Calculated properties

formula & space group & case & functional & remark & result \\
\hline
Fe$_4$Pt$_5$Ni$_4$ & I4/m, No. 87 & - & PET-OMat-S (machine-learned potential) & - & B$_0$ 66 GPa \\
Ti2TaMo6 & C2/m & (001) surface, 8.2 Å film & r²SCAN & - & electronic DOS in a window of about ±0.2 eV centered on the Fermi energy 0.962 states/eV per atom \\
Ag3Hg2In3Te6Se2 & P1 & - & r²SCAN & - & calculated band gap 0.18 eV \\
MgBeSnPbAs$_4$ & I$\bar{4}$, No. 82 & - & PBEsol+SOC & doubtful: it includes the strain energy of another functional's geometry & mixing energy relative to MgBeSn$_2$As$_4$ and MgBePb$_2$As$_4$ in the I$\bar{4}$ structure 5.382 meV atom⁻¹ \\
Zr$_2$Ti$_3$VC$_6$ & P4/mmm, No. 123 & - & r²SCAN & - & unit-cell edge length a 3.159 Å; unit-cell edge length c 13.24 Å \\
Y$_3$CuO & Cmcm, No. 63 & neutral Y on the Cu site (YCu), 30-atom cell & r2SCAN+rVV10 & - & electronic DOS in a window of about ±0.4 eV centered on the Fermi energy 0.745 states/eV per atom \\
NiCu$_4$Al$_2$ & Cm, No. 8 & - & HSEsol & - & calculated band gap 0.00 eV \\
ordered Mg$_{0.5}$Hg$_{0.5}$Te & I$\bar{4}$2d, No. 122 & (110) face, 13.7 Å film & HSE & - & mean nearest-neighbor separation 2.773 Å; film thickness measured between the outermost atomic centers 11.99 Å; minimum distance between any two atoms 2.735 Å \\
Mg4PtSn & R-3m & - & mBEEF & doubtful: it includes the strain energy of another functional's geometry & formation energy -0.40 eV per atom \\
ZnCo2O4 & I41/amd & Cd substituting for Co, 1 in 8 & GGA-PBEsol & - & ΔE$_{sub}$ 1.93 eV \\
Ti2TaNb8 & C2/m & (110) surface, 8.6 Å film & BEEF-vdW & - & electronic DOS in a window of about ±0.2 eV centered on the Fermi energy 1.476 states/eV per atom \\
SrLaCo & Cmcm & - & r²SCAN & - & minimum optical phonon frequency ω$_{min}$ at the Γ point (imaginary modes negative) 30.49 cm⁻¹ \\
ZrAu3 & Pmmn & (100) surface, 9.6 Å film & GGA-PBEsol & - & surface formation energy 1.49 J/m2 \\
ordered Mg$_{0.5}$Zn$_{0.5}$Pd & I4/mmm, No. 139 & neutral Mg on the Zn site (MgZn), 32-atom cell & v2-sregTM & - & electronic DOS in a window of about ±0.4 eV centered on the Fermi energy 0.265 states/eV per atom \\
silver indium selenide & R$\bar{3}$m, No. 166 & - & PBEsol+D3(BJ) & - & calculated ε(lowest unoccupied) − ε(highest occupied) 0.000 eV \\
ordered B$_3$Al$_{0.5}$In$_{0.5}$Sb$_3$As & Fmm2, No. 42 & - & MACE-MPA-0 (machine-learned potential) & - & longitudinal sound velocity v$_l$ (polycrystalline) 5.013 km/s; polycrystalline shear wave velocity 2.467 km/s; Debye temperature Θ$_D$ from the average sound velocity 303.4 K \\
MoRuGe & P$\bar{6}$m2, No. 187 & (11$\bar{2}$0) face, 8.4 Å film & r²SCAN & - & mean nearest-neighbor separation 2.506 Å; film thickness measured between the outermost atomic centers 6.812 Å; minimum distance between any two atoms 2.392 Å \\
FeCo8Ni3 & P-31m & (10-10) surface, 7.4 Å film & PBEsol+DMFT & - & largest long-lived d-shell local moment in the paramagnetic state 1.976 μB; largest instantaneous d-shell moment m$_{inst}$ 2.462 μB \\
tetradymite-type Bi$_2$Te$_2$Se & - & Re incorporated on the Bi sublattice (ReBi), 1 in 14 & r²SCAN & doubtful: it includes the strain energy of another functional's geometry & ΔE$_{sub}$ 2.30 eV \\
Al$_3$B$_5$N$_5$P$_3$ & Cm, No. 8 & two-dimensional crystal, 1 layer & DFT-LDA & - & electron band mass 0.67 m_0 \\
Sc$_3$InCr$_2$O$_{12}$ & Amm2, No. 38 & - & LDA+U & doubtful & directionally averaged hole effective mass (harmonic mean) 2.042 m_0 \\
BaMgGe & P4/nmm, No. 129 & - & PET-OMAD-S (machine-learned potential) & - & Voigt–Reuss–Hill shear modulus 22.44 GPa; isotropic Young's modulus in the Voigt–Reuss–Hill (VRH) scheme 54.61 GPa; elastic stiffness coefficient c$_{11}$ 72.91 GPa; elastic stiffness coefficient c$_{12}$ 7.11 GPa; elastic stiffness coefficient c$_{13}$ 19.24 GPa; elastic stiffness coefficient c$_{33}$ 52.51 GPa \\
monoclinic NiCo$_2$Se$_4$ & - & (001) face, 10.5 Å film & GGA-PBEsol & - & surface formation energy 1.30 J/m2 \\
AlB2-type magnesium diboride & - & (10$\bar{1}$1) face, 10.6 Å film & rMS-RPBEl & - & electronic DOS in a window of about ±0.2 eV centered on the Fermi energy 0.242 states/eV per atom \\